Calculated properties

* O3 adsorbed on GaN(10-10) with one NH2 on each top Ga and one H on each top N, coverage 1.01 per nm², reacted: split into NOH2 (with NH2 from the surface, unbound) and O2 (on Ga), 1 O-O bond opened: HSE06-D3//r2SCAN+rVV10 (remark: not checked against measurements; other products may be lower) ΔE_ads, reactive, from the gas phase (exothermic < 0) -1.47 eV
* AlEt3 adsorbed on fluorinated rutile TiO2(110), with 5.2 terminal F and 5.2 bridging F per nm², coverage 0.87 per nm², reacted: split into AlC2H5 (on F and O) and C4H10 (unbound), 2 Al-C bonds opened and 1 C-C bond formed: r2SCAN+rVV10 (remark: not checked against measurements; depends on the slab's thickness; counts from the monomer, though the vapour can be largely dimers; the surface is metastable, as it has a lower form; other products may be lower) ΔE_ads, reactive, from the gas phase (exothermic < 0) -5.22 eV
* WCl5 on clean AlN(10-10), coverage 1.08 per nm², reacted: split into WCl4 (on Al and N) and Cl (on Al), 1 W-Cl bond opened: RPBE-D3//r2SCAN+rVV10 (remark: not checked against measurements; other products may be lower) ΔE_ads, reactive, from the gas phase (exothermic < 0) -6.10 eV
* hydroxylated α-Al2O3(0001) with 5.1 terminal OH and 5.1 bridging OH per nm², with NH2 adsorbed, coverage 0.73 per nm², reacted: NH3 (with H from the surface, unbound): ωB97M-V//r2SCAN+rVV10 (remark: not checked against measurements; other products may be lower) ΔE_ads, reactive, from the gas phase (exothermic < 0) -1.41 eV
* trimethylindium adsorbed on clean IrO2(110), coverage 0.83 per nm², reacted: split into InCH3 (on Ir and O), CH3 (on O) and CH3 (on Ir), 2 In-C bonds opened: r2SCAN+rVV10 (remark: this method missed its lab check; distant slab atoms move, so it may depend on the cell's size; the thin slab distorts) ΔE_ads, reactive, from the gas phase (exothermic < 0) -5.34 eV
* HBr/hydroxylated m-ZrO2(001), bridging OH density 7.5 nm⁻², coverage 0.93 per nm², reacted: split into Br (on Zr) and H (on O), 1 Br-H bond opened: HSE06-D3//r2SCAN+rVV10 (remark: not checked against measurements; other products may be lower) ΔE_ads, reactive, from the gas phase (exothermic < 0) -1.72 eV
* ZnEt2 adsorbed on bare amorphous HfO2, coverage 0.84 per nm², reacted: split into ZnC2H5 (on O) and C2H5 (on Hf), 1 Zn-C bond opened: HSE06-D3//r2SCAN+rVV10 (remark: not checked against measurements; one small patch, and a learned potential made the glass; other products may be lower) ΔE_ads, reactive, from the gas phase (exothermic < 0) -2.32 eV
* GaMe3 adsorbed on GaAs(100)-(2×2), ending in As-S pairs, coverage 0.78 per nm², reacted: split into GaC2H6 (on As and S) and CH3 (on As), 1 Ga-C bond opened: rev-vdW-DF2//r2SCAN+rVV10 (remark: not checked against measurements; other products may be lower) ΔE_ads, reactive, from the gas phase (exothermic < 0) -1.82 eV
* acetylacetone (enol) adsorbed on bare β-Si3N4(10-10), coverage 0.76 per nm², reacted: split into C5H7O2 (on Si) and H (on N), 1 O-H bond opened: HSE06-D3//r2SCAN+rVV10 (remark: not checked against measurements; other products may be lower) ΔE_ads, reactive, from the gas phase (exothermic < 0) -5.94 eV
* hexafluoroacetylacetone (enol) adsorbed on Si(100)-(2×1), with one NH2 and one H on each dimer, and every NH2 on the same side of the row, coverage 0.85 per nm², reacted: 1 of its O on 1 Si, 1 of its C on 1 Si, inserted into a surface bond, and in the surface 1 Si-Si bond opened: rev-vdW-DF2//r2SCAN+rVV10 (remark: not checked against measurements; other products may be lower) ΔE_ads, reactive, from the gas phase (exothermic < 0) -1.40 eV
* InMe3 adsorbed on bare Ge(111), with adatoms and rest atoms (2×2), coverage 0.60 per nm², reacted: split into InC2H6 (on Ge) and CH3 (on Ge), 1 In-C bond opened: HSE06-D3//r2SCAN+rVV10 (remark: the same calculation in r2SCAN+rVV10 missed its lab check; other products may be lower) ΔE_ads, reactive, from the gas phase (exothermic < 0) -2.34 eV
* NO adsorbed on Si0.5Ge0.5(100) terminated by OH at every dimer Si and H at every dimer Ge, on alternating sides of the row, coverage 0.82 per nm², reacted: its N on 1 Ge and 1 Si, inserted into a surface bond, and in the surface 1 Ge-Si bond opened: HSE06-D3//r2SCAN+rVV10 (remark: not checked against measurements; one random arrangement of the alloy; other products may be lower) ΔE_ads, reactive, from the gas phase (exothermic < 0) -1.32 eV
* N2H4 on the clean bixbyite In2O3(111) surface, coverage 0.56 per nm², reacted: split into N2H2 (unbound) and 2 × H (on O), 2 N-H bonds opened: rev-vdW-DF2//r2SCAN+rVV10 (remark: electrons probably enter the slab's conduction band, so it's sensitive to the cell and method; other products may be lower) ΔE_ads, reactive, from the gas phase (exothermic < 0) -1.26 eV